First-principles data

## ordered In<sub>0.8</sub>Al<sub>0.1</sub>Ga<sub>0.1</sub>As (space group #8), uniaxially strained by +1% along [010]
r2SCAN results
calculated smallest direct gap: 0.268 eV

## Mo3ReSe4Te4 (space group Pm), +1% uniaxial strain along [010]
rev-vdW-DF2 results
calculated bandgap energy: 0.00 eV

## Mn<sub>2</sub>FePt<sub>2</sub>CoAl<sub>2</sub> (space group #115)
TM results
electronic density of states near the Fermi level (within about 0.2 eV): 0.411 states/eV per atom
DOS spin polarization near E<sub>F</sub>: 92.54 %
maximum local spin moment: 3.202 μ_B

## PtNiAl<sub>2</sub> (space group #119)
HSE06 results
electronic density of states near the Fermi level (within about 0.2 eV): 0.168 states/eV per atom
average v<sub>F</sub>: 10.51 10⁵ m/s
energy per atom referenced to the Fm-3m structure: 57.50 meV atom⁻¹

## rutile SnO2 (space group P42/mnm), +1.5% shear strain between [110] and [001]
evGW@r2SCAN results
calculated bandgap energy: 3.61 eV
observed: unstrained SnO2 (P42/mnm): band gap = 3.47 eV (298 K)

## TaTi<sub>2</sub>Se<sub>6</sub> (space group #12), (001) biaxial strain, ε = -2.4%
optB86b-vdW results
electronic density of states near the Fermi level (within about 0.2 eV): 0.441 states/eV per atom

## TiSn<sub>2</sub>S<sub>4</sub>Se<sub>2</sub> (space group #164), fixed HfSn<sub>2</sub>S<sub>4</sub>Se<sub>2</sub> cell
HSE06+D3(BJ) results
calculated smallest direct gap: 1.317 eV

## BiFeO<sub>3</sub> (space group #99)
DSH results
maximum local spin moment: 4.301 μ_B
observed: BiFeO3 (perovskite, R3c): ordered moment = 3.7 μB (for Fe, neutron diffraction)